We ran r²SCAN on Sr2MgAg3Ga4 [P-4m2] and found that its volume per atom is 22.3 Å³ per atom.

When TcAlSi [P4/nmm] is calculated with r²SCAN, the volume per atom is 13.4 Å³ per atom.